Cl diffusion along the Σ3 (112)[1-10] symmetric tilt grain boundary in bcc W
functional: DFT (PBEsol)
remark: the same calculation in r2SCAN missed its lab check; metastable, as the host can rebuild around the defect
segregation energy relative to the most stable site in bulk W (negative = favourable): -0.69 eV